{"compound": "Mg-substituted InP (F-43m, In-site dopant fraction 6.25%, dopant concentration 1.2×10²¹ cm⁻³)", "system": "periodic array of neutral dopants, at the undoped r2SCAN+rVV10 lattice, no spin-orbit coupling", "method": "DFT-r2SCAN", "remark": "the same calculation in HSE06 missed its lab check", "theoretical dopant-induced band-gap change ΔE_g between host-derived band edges [eV]": 0.116}
{"compound": "2H-stacked WS2 (P63/mmc) in which phosphorus substitutes for 1% of the sulfur atoms (impurity density 3.7×10²⁰ cm⁻³)", "system": "bulk layered crystal, periodic array of neutral dopants, at the undoped r2SCAN+rVV10 lattice, no spin-orbit coupling", "method": "TASK on r2SCAN+rVV10 geometries", "remark": "the same calculation in HSE06 missed its lab check", "theoretical dopant-induced band-gap change ΔE_g between host-derived band edges [eV]": -0.046}
{"compound": "3C-SiC (F-43m) at a substitutional N doping level of 7.6×10²⁰/cm³ (1.56% of Si sites)", "system": "periodic array of neutral dopants, at the undoped r2SCAN lattice, site symmetry 3m, no spin-orbit coupling", "method": "LAK on r2SCAN geometries", "remark": "not checked against measurements; other states lie between the host-like edges", "theoretical dopant-induced band-gap change ΔE_g between host-derived band edges [eV]": 0.048}
{"compound": "F-43m GaAs host with silicon incorporated at 3.7% of the arsenic lattice positions (8.1×10²⁰ cm⁻³)", "system": "periodic array of neutral dopants, at the undoped r2SCAN lattice, no spin-orbit coupling", "method": "TASK on r2SCAN geometries", "remark": "the same calculation in HSE06 missed its lab check", "theoretical dopant-induced band-gap change ΔE_g between host-derived band edges [eV]": -0.049}
{"compound": "crystalline InGaZnO4 (R3m) at a substitutional Y doping level of 3.1×10²¹/cm³ (In-site fraction 25%)", "system": "crystal with Ga and Zn in separate layers, periodic array of neutral dopants, at the undoped r2SCAN lattice, no spin-orbit coupling", "method": "TASK on r2SCAN geometries", "remark": "the same calculation in HSE06 missed its lab check", "theoretical dopant-induced band-gap change ΔE_g between host-derived band edges [eV]": 0.326}
{"compound": "silicon-doped In2O3 (Ia-3) containing 9.5×10²⁰ cm⁻³ of substitutional Si_In (3.12% of that sublattice)", "system": "periodic array of neutral dopants, site beside 6 O, at the undoped r2SCAN lattice, site symmetry -3, no spin-orbit coupling", "method": "HSE06 on r2SCAN geometries", "remark": "this method missed its lab check; another form is close in energy, and other methods may prefer it", "theoretical dopant-induced band-gap change ΔE_g between host-derived band edges [eV]": -0.184}
{"compound": "heavily phosphorus-doped Si3Ge (P-4m2, doping concentration 3.8 × 10²⁰ cm⁻³, 3.12% of the Ge sublattice)", "system": "ordered alloy, periodic array of neutral dopants, at the undoped r2SCAN lattice, no spin-orbit coupling", "method": "HSE06 on r2SCAN geometries", "remark": "this method missed its lab check", "theoretical dopant-induced band-gap change ΔE_g between host-derived band edges [eV]": -0.056}
{"compound": "F-43m SiGe host with thallium incorporated at 3.12% of the silicon lattice positions (7.3×10²⁰ cm⁻³)", "system": "ordered alloy, periodic array of neutral dopants, at the undoped r2SCAN lattice, no spin-orbit coupling", "method": "DFT-r2SCAN", "remark": "the same calculation in HSE06 missed its lab check", "theoretical dopant-induced band-gap change ΔE_g between host-derived band edges [eV]": -0.154}
{"compound": "yttrium-doped In2O3 (Ia-3) containing 9.5×10²⁰ cm⁻³ of substitutional Y_In (3.12% of that sublattice)", "system": "periodic array of neutral dopants, site beside 6 O, at the undoped r2SCAN lattice, site symmetry 2, no spin-orbit coupling", "method": "DFT-r2SCAN", "remark": "the same calculation in HSE06 missed its lab check; another form is close in energy, and other methods may prefer it", "theoretical dopant-induced band-gap change ΔE_g between host-derived band edges [eV]": 0.114}
{"compound": "F-43m InP host with silicon incorporated at 3.7% of the indium lattice positions (7.3×10²⁰ cm⁻³)", "system": "periodic array of neutral dopants, at the undoped r2SCAN+rVV10 lattice, no spin-orbit coupling", "method": "TASK on r2SCAN geometries", "remark": "the same calculation in HSE06 missed its lab check", "theoretical dopant-induced band-gap change ΔE_g between host-derived band edges [eV]": -0.196}
{"compound": "heavily aluminum-doped 4H-SiC (P6_3mc) with 1.56% carbon-site substitution (7.6×10²⁰ cm⁻³)", "system": "periodic array of neutral dopants, site beside 4 Si (hexagonal), at the undoped r2SCAN lattice, site symmetry 3m, no spin-orbit coupling", "method": "DFT-r2SCAN", "remark": "not checked against measurements; another form is close in energy, and other methods may prefer it", "theoretical dopant-induced band-gap change ΔE_g between host-derived band edges [eV]": 0.113}
{"compound": "F-43m InAs host with silicon incorporated at 1.56% of the indium lattice positions (2.8×10²⁰ cm⁻³)", "system": "periodic array of neutral dopants, at the undoped r2SCAN+rVV10 lattice, no spin-orbit coupling", "method": "LAK on r2SCAN geometries", "remark": "the same calculation in HSE06 missed its lab check", "theoretical dopant-induced band-gap change ΔE_g between host-derived band edges [eV]": -0.054}